Q: What does LDA on r2SCAN+rVV10 geometries give for a free-standing (101) film of 5 cation layers cut from tetragonal (P42/nmc) HfO2 (indexed on a 3.6 × 3.6 × 5.2 Å cell, with 2 × (O replaced by NH) on each face per 45 Å² cell) (remark: not checked against measurements; it may have no barrier to the lower form; only metastable)?
A: The E_surf (mean of both faces, relative to the crystal and free NH3 and H2O at 0 K) is 2.12 J/m^2, the E_form referenced to monoclinic P21/c bulk and free molecular NH3 and H2O at 0 K is 707.0 meV per cation and the formation energy per NH replacing one O of the pristine slab, using NH3 and producing H2O (negative if favorable) is 0.901 eV.

Q: What does r2SCAN on r2SCAN+rVV10 geometries give for brookite TiO2(100) (Pbca, free-standing slab, 6 cation layers) (indexed on a 9.2 × 5.4 × 5.1 Å cell, with 1 × (3 O replaced by 2 N) on each face per 28 Å² cell) (remark: not checked against measurements)?
A: The E_surf (mean of both faces, relative to the crystal and free NH3 and H2O at 0 K) is 3.82 J/m^2, the E_sub per 2 N replacing 3 O (bare film reference, NH3 source, H2O by-product, negative if favorable) is 4.633 eV and the absolute vacuum-level difference between the two surfaces is 0.00 eV.

Task: estimate the r2SCAN+rVV10 on rescaled PBEsol geometries result for the (30-31) face of Ru (space group P63/mmc) (unreconstructed, terrace ending in a close pair of planes, vicinal to (10-10), second lowest-energy edge termination in PBEsol, whose least coordinated atom is Ru with 6 neighbours) (remark: not checked against measurements; run without spin, though a magnetic state lies lower).
Answer: E_surf 3.83 J/m^2

Task: estimate the r2SCAN+rVV10 result for a substrate-free film of 4 cation planes cut parallel to (100) from a halite-type MgO crystal (Fm-3m) (bare) (remark: not checked against measurements).
Answer: E_surf (mean of both faces) 1.28 J/m^2, energy relative to the bulk rock salt (Fm-3m) phase 349.8 meV per cation and absolute vacuum-level difference between the two surfaces 0.00 eV

Q: What does r2SCAN+rVV10 give for an isolated slab with 8 metal-atom layers built from bulk P42/nmc ZrO2 in the (112) orientation (indexed on a 3.6 × 3.6 × 5.2 Å cell, with 1 × (O replaced by NH) on each face per 37 Å² cell) (remark: not checked against measurements; it may have no barrier to the lower form; only metastable)?
A: The E_surf (mean of both faces, relative to the crystal and free NH3 and H2O at 0 K) is 2.36 J/m^2, the E_form referenced to monoclinic P21/c bulk and free molecular NH3 and H2O at 0 K is 741.5 meV per cation, the formation energy per NH replacing one O of the pristine slab, using NH3 and producing H2O (negative if favorable) is 0.963 eV and the E − E_min (E_min: lowest energy found for this film) is 14 meV per cation.

Q: What does LDA on r2SCAN+rVV10 geometries give for a freestanding (0001)-oriented α-Al2O3 (corundum structure, R-3c) film 8 cation layers thick (indexed on a 4.8 × 4.8 × 13.0 Å cell, at -2% biaxial strain, bare) (remark: not checked against measurements)?
A: The E_surf (mean of both faces, relative to the equally strained crystal) is 2.29 J/m^2, the energy relative to the bulk α (corundum, R-3c) phase without strain is 359.9 meV per cation, the energy of the equally strained crystal that it was cut from relative to the bulk α (corundum, R-3c) phase without strain is 25.2 meV per cation and the absolute vacuum-level difference between the two surfaces is 0.00 eV.

Q: What does r2SCAN+rVV10 give for a free-standing (100) slab of nonpolar orthorhombic (Pbcn) Hf0.5Zr0.5O2 with 6 cation layers (indexed on a 4.9 × 5.7 × 5.2 Å cell, Hf and Zr in alternate planes, with 1 H2O taken up on each face per 30 Å² cell) (remark: this method missed its lab check)?
A: The E_surf (mean of both faces, relative to the crystal and free H2O at 0 K) is 1.06 J/m^2 and the adsorption energy per H2O relative to the bare film (negative if favorable) is -2.222 eV.

Task: estimate the one-shot HSE06 on r2SCAN+rVV10 orbitals and geometries result for a wurtzite AlN (11-20) slab model (space group P63mc, 3 cation layers, no substrate) (bare) (remark: not checked against measurements).
Answer: E_surf (mean of both faces) 2.54 J/m^2 and energy difference ΔE relative to the bulk P63mc wurtzite polymorph 1412.1 meV per cation